DFT results

Co2Ga2Y (P4/nmm) was studied in r²SCAN, where its states at the Fermi level equals 0.69 per eV per atom.
Au6Ba2BiCu (C2/m) was studied in r²SCAN, where its states at the Fermi level equals 0.34 per eV per atom.
Within r²SCAN, Ir4YZn8 (I4/mmm) is found to have a states at the Fermi level of 0.31 per eV per atom.
Within r²SCAN, BaIr5La8 (C2/m) is found to have a states at the Fermi level of 0.73 per eV per atom.